Within optB88-vdW, a v_{Sb}⁰ center in ZrNbSb (Pnma, no. 62) (24-site supercell) is found to have an average DOS within approximately ±0.4 eV of the Fermi level of 0.639 states/eV per atom.
An Y_{Ba} center in BaCu₃O₄ (Cmmm, no. 65) (site fraction 1/4) was studied in GGA-PBEsol (remark: doubtful: the moment doesn't fit the electron count, so bands are partly filled on this k-mesh), where its average DOS within approximately ±0.4 eV of the Fermi level equals 0.337 states/eV per atom, its spin polarization ratio near the Fermi energy equals 0.65 %, its total spin moment per cell equals 1.772 μB and its highest spin magnetic moment among all atomic sites equals 0.227 μB.
Hf₃ZrIr₄Sn₄ (Pm, no. 6) was studied in r²SCAN, where its average DOS within approximately ±0.4 eV of the Fermi level equals 0.448 states/eV per atom and its alloy formation enthalpy from the Pnma parent compounds HfIrSn and ZrIrSn equals 0.191 meV per atom.
An Oᵢ⁰ center in Ni₆Zn₂Ge (P6̄2m, no. 189) (27-site supercell) was studied in GGA-PBEsol, where its average DOS within approximately ±0.4 eV of the Fermi level equals 0.839 states/eV per atom.
A Sb_{Ge} center (9-fold site) in WCoGe (P31m, no. 157) (site fraction 1/9) was studied in optB88-vdW, where its average DOS within approximately ±0.4 eV of the Fermi level equals 1.032 states/eV per atom, its spin polarization ratio near the Fermi energy equals -12.35 %, its total spin moment per cell equals 7.093 μB and its highest spin magnetic moment among all atomic sites equals 0.624 μB.
Mg₂FeCu₇In₂ (Cmm2, no. 35) (closely spaced dopants) was studied in r²SCAN, where its average DOS within approximately ±0.4 eV of the Fermi level equals 0.446 states/eV per atom, its spin polarization ratio near the Fermi energy equals -13.81 %, its total spin moment per cell equals 5.815 μB and its highest spin magnetic moment among all atomic sites equals 2.971 μB.
Within r²SCAN, TiTaPt₂AlCu₃ (Pmm2, no. 25) is found to have an average DOS within approximately ±0.4 eV of the Fermi level of 0.562 states/eV per atom.
Y₃Ag₂Al (C2/m, no. 12) was studied in HISS, where its average DOS within approximately ±0.4 eV of the Fermi level equals 0.541 states/eV per atom.
A Sb_{Au}⁰ center (8-fold site) in Ca₄Au₃Sb (I4/mmm, no. 139) (32-site supercell) was studied in HSE, where its average DOS within approximately ±0.4 eV of the Fermi level equals 0.313 states/eV per atom.
A v_{Ti}⁰ center (site 3 of 4) in Ti₄GeSb₇ (Pm, no. 6) (24-site supercell) was studied in GGA-PBEsol, where its average DOS within approximately ±0.4 eV of the Fermi level equals 0.505 states/eV per atom.
Within r²SCAN, V₆MoSi (Pm3̄, no. 200) is found to have an average DOS within approximately ±0.4 eV of the Fermi level of 0.884 states/eV per atom.
An Y_{Ag}⁰ center in YAgAl (P6̄m2, no. 187) (36-site supercell) was studied in r²SCAN, where its average DOS within approximately ±0.4 eV of the Fermi level equals 0.557 states/eV per atom.
Within GGA-PBEsol, PtAu3 (Pmm2) is found to have an average DOS within approximately ±0.4 eV of the Fermi level of 0.451 states/eV per atom.
A neutral Al vacancy (3-fold site) in CoAl3 (P-3m1) (36-atom cell) was studied in r²SCAN, where its average DOS within approximately ±0.4 eV of the Fermi level equals 0.471 states/eV per atom, its spin polarization ratio near the Fermi energy equals -26.72 %, its total spin moment per cell equals 8.956 μB and its highest spin magnetic moment among all atomic sites equals 1.373 μB.
Within N12, a Ge_{C} center in Ti₄C₂PSe (P6̄m2, no. 187) (site fraction 1/8) is found to have an average DOS within approximately ±0.4 eV of the Fermi level of 0.431 states/eV per atom.
A v_{C}⁰ center in LaScC (Pmmn, no. 59) (36-site supercell) was studied in r2SCAN+SOC (remark: doubtful: the average over energy may be far from the value at the Fermi level itself, and can even change the other way), where its average DOS within approximately ±0.4 eV of the Fermi level equals 0.852 states/eV per atom.
Within HSE, a Ti_{Zr} center in Hf₂Zr₂Al₃ (P6/mmm, no. 191) (site fraction 1/12) is found to have an average DOS within approximately ±0.4 eV of the Fermi level of 0.411 states/eV per atom.
Within DFT-LDA, an As_{Si} center (next to 6 Si) in GeSi₇ (R3̄m, no. 166) (site fraction 1/28) is found to have an average DOS within approximately ±0.4 eV of the Fermi level of 0.448 states/eV per atom.
Within GGA-PBEsol, a Hf_{Ca}⁰ center in Ca₂HfPt₇P₃ (I4̄m2, no. 119) (26-site supercell) is found to have an average DOS within approximately ±0.4 eV of the Fermi level of 0.380 states/eV per atom.
Within r²SCAN, a neutral N-on-C antisite in VW4CN4 (P3m1) (40-atom cell) (remark: doubtful: the cells may differ in a second way, such as a distortion that only some of them made, so their differences needn't come from the stated change) is found to have an average DOS within approximately ±0.4 eV of the Fermi level of 0.384 states/eV per atom.
Within r2SCAN+rVV10, a Pt_{La}⁰ center in La₂Pt₄Ga₃Al (P4̄m2, no. 115) (30-site supercell) is found to have an average DOS within approximately ±0.4 eV of the Fermi level of 0.560 states/eV per atom.
A v_{Al}⁰ center (next to 8 Cu) in RuNiCu₈Al₂ (P3m1, no. 156) (36-site supercell) was studied in HSE, where its average DOS within approximately ±0.4 eV of the Fermi level equals 0.335 states/eV per atom.
Within AM05, MoSe2 (Pa-3) is found to have an average DOS within approximately ±0.4 eV of the Fermi level of 0.588 states/eV per atom, a spin polarization ratio near the Fermi energy of -14.26 % and a highest spin magnetic moment among all atomic sites of 1.865 μB.
A Pd_{Pt} center in RhPt₃ (Pm3̄m, no. 221) (3.7% Pd doping) was studied in GGA-PBEsol, where its average DOS within approximately ±0.4 eV of the Fermi level equals 1.579 states/eV per atom.